Q: What does PBEsol give for PbAl₂HfO₆ (space group P4/mmm, tetragonal) (lattice parameters set to BaAl₂HfO₆ values)?
A: The calculated energy gap is 2.05 eV.

Task: estimate the PBEsol result for K₅AgS₃ (space group P6̄2m, hexagonal) (under biaxial strain of +1.5% in the (0001) plane).
Answer: calculated energy gap 1.11 eV

In experiments on unstrained TiO2 (anatase, I41/amd), the band gap is 3.2 eV.
Q: What does HSE06 give for TiO2 (space group Pa-3) (on the lattice of SnO2)?
A: The calculated energy gap is 2.47 eV.

Q: What does LDA give for Hf₃CrN₄ (space group Pm3̄m, cubic)?
A: The calculated energy gap is 0.00 eV.

Q: What does HSE06@PBE give for Sn₃S₅Se (space group P3m1, trigonal) (ε_biax = -2.25% in the (0001) plane, all other strains zero)?
A: The calculated energy gap is 1.25 eV.

As measured, Zr3N4 (phase not stated) has a band gap of 2.2 eV (approximate value).
Q: What does PBE0 give for zirconium(IV) nitride (space group I4̄3d, cubic)?
A: The calculated energy gap is 3.28 eV.

As measured, Nb5Ge3 (I4/mcm) has a band gap of 0 eV (a metal, no gap).
Task: estimate the r²SCAN result for Nb5Ge3 (space group I4/mcm).
Answer: calculated energy gap 0.00 eV

Task: estimate the PBE result for Li3Al2Bi2 (space group C2/m) (+2% biaxial strain in the (010) plane).
Answer: calculated energy gap 0.00 eV

Task: estimate the PBE result for NaCl-type technetium mononitride.
Answer: calculated energy gap 0.00 eV

In experiments on In2O3 (R-3c), the band gap is 3.0 eV (corundum type, approximate).
Q: What does LAK give for corundum-type In2O3 (space group R-3c)?
A: The calculated energy gap is 1.80 eV.

Task: estimate the LDA result for HgBa₂CuO₄ (space group P4/mmm, tetragonal) (under biaxial strain of -3% in the (001) plane).
Answer: calculated energy gap 0.00 eV

Task: estimate the HSE06@PBE result for gamma-stannous fluoride.
Answer: calculated energy gap 4.06 eV